Calculated properties

Formula, Space group, System, experiment, Method, Remark, Ionization potential [eV]
stishovite (SiO2), P42/mnm, "(001) surface, 4.0 Å film", SiO2 (amorphous): ionisation energy = 9.4 eV, r²SCAN, -, 7.26
Mo1 Se1 Te1, P63mc, "2D form, 2 layers", -, vdW-DF-C09, doubtful, 4.16
In1 N3 Sc1 Y1(010) slab, Imm2, 4.7 Å film, -, PW91, -, 3.70
Ge1 Se2 Sn1, -, 2D form, -, SCAN, doubtful, 4.92
In6 S1 Se5, Cm, "2D form, 2 layers", -, revPBE+D3(BJ), doubtful, 5.71
SnGeO4, I-4m2, "(100) surface, 7.8 Å film", -, r²SCAN, -, 7.02
Ge1 Se2(110) slab, I-42d, 10.7 Å film, -, HSE06@PBE, -, 6.79
Mo1 O4 W1, -, "Cr_Mo defect in a sheet, 1 in 6", -, GGA-PBEsol, doubtful, 6.54